DFT results

NdScNpO6 [P-31c]; r²SCAN shifted to the HSE06 gap; long-wavelength refractive index: 2.03; optical permittivity ε_opt: 4.13; refractive index at 589 nm: 2.08; long-wavelength refractive-index anisotropy: 0.134; birefringence at 589 nm: 0.147; Abbe's number: 30